Computed values

clean Ir(111), loss peak (mostly the O-H stretch of OH bonded to two Ir) in the infrared difference spectrum (after less before, reacting groups only, field normal to the surface, 20 cm-1 line width) of the step OH* → O* + H* (earlier: OH is adsorbed alone), cell covering 1.0 square nanometres / r²SCAN+rVV10 (remark: such values missed their lab check in r2SCAN+rVV10; the product may have lower forms) / ν̃_harm: 3641 cm⁻¹
zircon-type HfSiO4, (P_Si + P_Si) complex, charge -1, spin 1/2, about C1 symmetry, nucleus: Si with 4 O at 1.61 to 1.63 Å, 5.48 Å from the atom with the most spin / r²SCAN on HSE06 geometries (remark: this charge is never the stable one) / Voronoi atomic spin population ρ: 0.001 electrons
reaction Ti(N(CH3)2)3(Cp)* + H* → Ti(N(CH3)2)2(Cp)* + HN(CH3)2* on Si-terminated C54-TiSi2(111) precovered with 13.2 H per nm², 1.82 nm² of surface per periodic cell / rev-vdW-DF2 (remark: the layer has a lower arrangement that the search missed; the barrier may be too high, as the path starts above the reactants' lowest state; the surface itself rearranges; the layer rearranges into a higher form than its reference, and a lower one may exist; the search may have missed a lower arrangement of the layer; may include a further rebuilding of the surface; the barrier may be too low, as DFT didn't follow the whole path; a lower path may have been missed; DFT didn't follow the whole path) / transition-state Ti–N bond length for the bond being broken: 2.11 Å / N-H separation at the saddle point for the nascent bond: 1.60 Å / imaginary frequency of the transition state (magnitude, rigid slab): 871 cm⁻¹ / Q_ads^TS (Bader, net): 0.04 e / zero-point energy correction to the forward activation energy: 0.01 eV
α-Al2O3, (C_O + Y_Al) complex, charge -1, spin 1/2, about C1 symmetry, nucleus: O with 4 Al at 1.85 to 2.04 Å, 2.66 Å from the atom with the most spin / HSE / ¹⁷O principal hyperfine coupling constant (smallest in magnitude): -14.8 MHz / intermediate-magnitude principal value of the ¹⁷O hyperfine tensor: -14.9 MHz / ¹⁷O principal hyperfine coupling constant (largest in magnitude): -32.5 MHz / core-polarization contribution to the ¹⁷O isotropic hyperfine coupling constant: 4.39 MHz
thermal ALD of CuAl2 on Al/Cu-terminated θ-CuAl2(101) from Cu(hfac)(cod), then AlCl3, then H2, doses: 10 Pa for 2 s then 100 Pa for 10 s then 100 Pa for 10 s, with 5 s purges, cod: 1,5-cyclooctadiene, hfac: hexafluoroacetylacetonate / a mean-field microkinetic model on RPBE//rev-vdW-DF2 (worse than guessing on published processes) (remark: this model missed its lab check; the precursor already loosens a ligand as it lands; the model has no sink for the precursor's carbon, so any that stays limits growth; saturation is unsure, as dense layers rebuild the surface; no growth of CuAl2, with solid C favoured; that may be false, as this functional puts deposition too far uphill; the amount may depend on the film's assumed reach; not yet steady) / net per-cycle Al growth at 200 °C: -0.012 atoms/nm² / net per-cycle Cu growth at 200 °C: 0.00 atoms/nm²
an extra Br atom in amorphous Ta2N, in one cell, at the most stable site, with nearby atoms Ta 2.61, Ta 2.63, Ta 2.71, Ta 2.75, Ta 2.76, N 2.89 Å away / r²SCAN (remark: a most stable site has a host atom moved to another place, and a lower one may have been missed; a learned potential made the glass) / Bader effective charge of Br: -0.78 e / estimated partial volume per Br atom: 17.6 Å3 / greatest distance moved by a host atom (one of the nitrogen atoms): 4.24 Å
the aqueous cleavage of the Si-Ge bond of SiH(OH)2-GeH3 (a cluster model of SiGe) by OH⁻ with N(CH3)4⁺, 3 further explicit waters, etchant at 1 mol/L, its parts already together, associative path / ωB97M-V/SMD//B3LYP-D4 (remark: this method missed its lab check; the change with temperature is unreliable; ωB97M-V's barriers for Ge and SiGe are far above those from measured etch rates) / ΔG‡(80 °C, largest rise from reactants or any earlier minimum): 44.5 kJ mol⁻¹ / lg(k/s⁻¹) per bond from Eyring theory at 80 °C and c(preassociated etchant) = 1 mol/L: 6.3
Zr(OH)3–NHZr(OH)3 molecule in water, starting structure, before any attack on the bond at the dash / ωB97M-V/SMD//B3LYP-D4 / Zr–N(leaving group) Wiberg bond index: 0.47 / q_IAO(central Zr): 1.72 e / IAO charge on the leaving N: -0.98 e / highest occupied molecular orbital (HOMO) energy: -10.320 eV / lowest virtual orbital energy ε_L (possibly a diffuse state): 0.493 eV